{"formula": "titanium impurity at the (11-21)[1-100] symmetric tilt boundary in hexagonal close-packed ruthenium", "case": "areal solute density 1/0.84 nm⁻²", "xc": "r²SCAN", "remark": "not checked against measurements; the host has moments that may be an artifact", "free-surface segregation energy, ΔE_seg^FS, relative to substitutional solute in bulk Ru, for the lowest-energy site on either fracture surface (negative = segregation favored) [eV]": -0.85}